Simulation summary

formula  space group  case  theory  remark  result
InSnSb  P63mc  -  DFT-r2SCAN  without LO-TO splitting  highest zone-center phonon 136 cm-1
Ba2TiRuO6  Fm-3m  -  DFT-PBEsol  -  highest zone-centre vibration of the computed cell 730.7 cm⁻¹; Poisson's ratio (Hill average) 0.260; longitudinal speed of sound in a polycrystal 6.870 km/s; transverse speed of sound in a polycrystal 3.910 km/s; elastic Debye temperature 557.6 K
ZrPt₆Al  P4/mmm, #123  neutral missing Pt atom (next to 4 Al and 8 Pt), 32 atoms per supercell, pure elements as reference  optPBE-vdW  doubtful: it includes the strain energy of another functional's geometry  formation energy 1.1 eV
Cu₂CdGeS₃Se (010)  Cm, #8  11.7 Å slab  DFT-HSE06  -  electron affinity 4.3 eV
NbNi2  I4/mmm  (001) surface, 7.8 Å film  r2SCAN+rVV10  -  work function 5.2 eV
BaLaPd₂Sb₂  P3̄m1, #164  -  DFT-HSE06  -  computed band gap 0.0 eV
MnRhTe (110)  F4̄3m, #216  6.4 Å slab  r2SCAN+SOC  -  density of states within about 0.2 eV of the Fermi level 0.409 states/eV per atom; largest spin moment on one atom 4.086 μB; largest orbital moment on one atom, in size 0.036 μB
monoclinic aluminum niobate  -  Fe-on-Al substitution, 12.5% Fe doping  mTASK  -  net spin moment of the cell 5 μB; largest spin moment on one atom 4.300 μB